First-principles data

## AlTe (R-3m)
LDA results
volume per atom: 30 A^3/atom

## CdZnSSe (R3m, no. 160), uniaxially strained by -4.5% along [0001]
Stillinger-Weber (force field) results
E(ε) − E(0): 15.80 meV/atom
axial stress under uniaxial loading (tensile positive): -4.712 GPa

## AlZn (I4$_{1}$/amd, no. 141)
PET-OMAD-S (machine-learned potential) results
formation energy: 0.0 eV/atom

## RuPt2 (I4/mmm)
PET-OMAD-S (machine-learned potential) results
volume per atom: 15 A^3/atom

## LiTlBr$_{2}$ (Cmcm, no. 63)
DD-r2SCANH results
calculated minimum direct band gap: 5.351 eV

## MnFe$_{2}$Ni$_{3}$ (P2/m, no. 10)
r2SCAN results
remark: doubtful: it relaxed to a cell whose proportions differ from the given one's by over 8%
N(E) within ~0.2 eV of E$_{F}$: 0.545 states/eV per atom
spin polarization P close to the Fermi level: -51.67 %
maximum local spin moment: 3.643 μB

## K2BeGeTe4 (I-4)
r2SCAN results
volume per atom: 34 A^3/atom

## C49 TiSi$_{2}$ (Cmcm, no. 63)
HSE06 results
calculated electronic band gap: 0.0 eV
experiment: band gap 0 eV (C49, metallic, no gap)

## Cd$_{2}$Hg$_{2}$SSe$_{3}$ (Pm, no. 6)
WC results
remark: doubtful: it includes the strain energy of another functional's geometry
mixing enthalpy with respect to Pm Cd$_{4}$SSe$_{3}$ and Pm Hg$_{4}$SSe$_{3}$: 3.363 meV/atom

## VWAgPt (Pmmm, no. 47)
PET-OMat-S (machine-learned potential) results
formation energy: 0.2 eV/atom

## SiGe (Pmma, no. 51)
PBEsol results
calculated electronic band gap: 0.3 eV
experiment: Si0.5Ge0.5 (alloy, amorphous): optical gap 1.45 eV (film, hydrogenated a-Si,Ge:H, about 50 at.% Ge, glow discharge, Tauc plot)

## YNi$_{2}$Zn$_{3}$ (P6/mmm, no. 191)
PBEsol results
N(E) within ~0.2 eV of E$_{F}$: 0.634 states/eV per atom
G$_{H}$: 56.75 GPa
aggregate Young's modulus Y (VRH): 147.4 GPa
single-crystal elastic constant C11: 186.0 GPa
single-crystal elastic constant C12: 72.48 GPa
single-crystal elastic constant C13: 94.79 GPa

## Ga$_{3}$Al$_{3}$TeSe$_{2}$S$_{3}$ (P31m, no. 157)
MACE-MPA-0+D3(BJ) (machine-learned potential) results
volume per atom: 24 A^3/atom

## BaPbLu$_{4}$O$_{8}$ (Amm2, no. 38), (001) biaxial strain, ε = +1.5%
r2SCAN results
volume per atom: 15 A^3/atom

## CoPdAgIn (Pmmm)
rMS-RPBEl results
N(E) within ~0.2 eV of E$_{F}$: 0.405 states/eV per atom
mean Fermi velocity ⟨v$_{F}$⟩: 5.519 10⁵ m/s
spin polarization P close to the Fermi level: -5.90 %
maximum local spin moment: 1.835 μB

## Rh3PtAl4 (Pmmm), at 1.5 GPa
MACE-MPA-0 (machine-learned potential) results
lowest optical phonon frequency at Γ (imaginary shown as negative): 81.93 cm⁻¹